First-principles data

crystal  symmetry  theory  remark  energy of mixing from ZrNbO4 and HfNbO4 in the P-4m2 structure [meV/atom]
HfZrNb₂O₈  I-42m  DFT (PBE)  doubtful: it includes the strain energy of another functional's geometry  0.064